First-principles data

[DFT-r2SCAN] Zr4BTe4 (space group C2/m): interband ε2 (3 eV) = 11, interband ε2 (5 eV) = 10
[DFT-r2SCAN] Ta4NiB (space group P4/mcc): interband ε2 (0.5 eV) = 87, interband ε2 (0.75 eV) = 62, interband ε2 (1 eV) = 57, interband ε2 (1.25 eV) = 44, interband ε2 (1.5 eV) = 33, interband ε2 (2 eV) = 22
[DFT-r2SCAN] NdZn (space group Pm-3m): interband ε2 (0.5 eV) = 28, interband ε2 (0.75 eV) = 23, interband ε2 (1 eV) = 22, interband ε2 (1.25 eV) = 29, interband ε2 (1.5 eV) = 29, interband ε2 (2 eV) = 19
[DFT-r2SCAN] Zr2AlN (space group R-3m): interband ε2 (0.5 eV) = 28, interband ε2 (0.75 eV) = 23, interband ε2 (1 eV) = 26, interband ε2 (1.25 eV) = 25, interband ε2 (1.5 eV) = 24, interband ε2 (2 eV) = 23
[DFT-r2SCAN] MgCuAl (space group Imma): interband ε2 (0.5 eV) = 38, interband ε2 (0.75 eV) = 58, interband ε2 (1 eV) = 64, interband ε2 (1.25 eV) = 50, interband ε2 (1.5 eV) = 51, interband ε2 (2 eV) = 32
[DFT-r2SCAN] Ti4AsPN2 (space group P-6m2): interband ε2 (0.5 eV) = 62, interband ε2 (0.75 eV) = 51, interband ε2 (1 eV) = 38, interband ε2 (1.25 eV) = 31, interband ε2 (1.5 eV) = 29, interband ε2 (2 eV) = 23
[DFT-r2SCAN] TmNiGa2 (space group Cmcm): interband ε2 (0.5 eV) = 45, interband ε2 (0.75 eV) = 28, interband ε2 (1 eV) = 19, interband ε2 (1.25 eV) = 23, interband ε2 (1.5 eV) = 26, interband ε2 (2 eV) = 23
[DFT-r2SCAN] Ni21InB20 (space group Pm-3m): interband ε2 (3 eV) = 10, interband ε2 (5 eV) = 8.5
[DFT-r2SCAN] Zr2TiInC (space group P4/mmm): interband ε2 (3 eV) = 19, interband ε2 (5 eV) = 9.3
[DFT-r2SCAN] SrMgZn3 (space group P42/mmc): interband ε2 (3 eV) = 5.6, interband ε2 (5 eV) = 3.4
[DFT-r2SCAN] ZrRh2Au (space group P4/mmm): interband ε2 (0.5 eV) = 21, interband ε2 (0.75 eV) = 27, interband ε2 (1 eV) = 20, interband ε2 (1.25 eV) = 17, interband ε2 (1.5 eV) = 15, interband ε2 (2 eV) = 33
[DFT-r2SCAN] TiTaNb2 (space group P4/mmm): interband ε2 (0.5 eV) = 96, interband ε2 (0.75 eV) = 42, interband ε2 (1 eV) = 25, interband ε2 (1.25 eV) = 18, interband ε2 (1.5 eV) = 14, interband ε2 (2 eV) = 9.7
[DFT-r2SCAN] SrAu3Ge (space group P4/nmm): interband ε2 (3 eV) = 6.8, interband ε2 (5 eV) = 4.6
[DFT-r2SCAN] ZrNbCu (space group P4/nmm): interband ε2 (0.5 eV) = 61, interband ε2 (0.75 eV) = 35, interband ε2 (1 eV) = 31, interband ε2 (1.25 eV) = 27, interband ε2 (1.5 eV) = 25, interband ε2 (2 eV) = 25
[r2SCAN+rVV10] Cs3AgSn2Cl9 (space group P-3m1): interband ε2 (0.5 eV) = 0.19, interband ε2 (0.75 eV) = 0.70, interband ε2 (1 eV) = 2.1, interband ε2 (1.25 eV) = 1.6, interband ε2 (1.5 eV) = 0.66, interband ε2 (2 eV) = 2.3
[DFT-r2SCAN] Sc4C2ON (space group I-4m2): interband ε2 (3 eV) = 5.4, interband ε2 (5 eV) = 6.5